Simulation summary

O at an interstitial site near the interface between the MoS₂ monolayer and its amorphous SiO₂ overlayer, 0.1 Å into the monolayer MoS2 from interface 1, bonded to 1 S at charge 0, bonded to 1 S at charge -2
functional: r²SCAN+rVV10
remark: one site in one model; one charge is only metastable; includes a wider rearrangement of the stack; not converged with the cell's size; a charge may be bound only by the small cell; the same calculation in HSE06 missed its lab check
transition level above valence band of monolayer MoS2 (-1/-2): 1.99 eV

H at an interstitial site near the interface between the MoS₂ monolayer and its amorphous Al₂O₃ overlayer, site 0.1 Å deep in the MoS₂ monolayer from interface 2, bound to 1 O (charge +1) or to 1 Al (charge -1)
functional: r²SCAN+rVV10
remark: one site in one model; one charge is only metastable; includes a wider rearrangement of the stack; its depth differs with its charge; the same calculation in HSE06 missed its lab check
transition level above valence band of monolayer MoS2 (+1/-1): 3.22 eV

O vacancy near the interface of amorphous HfO₂ on single-layer MoS₂, d = 5.0 Å from interface 2 into a-HfO₂, local coordination 3 × Hf
functional: TASK
remark: one site in one model; one charge is only metastable; the same calculation in HSE06 missed its lab check
transition level above valence band of monolayer MoS2 (+1/0): 2.73 eV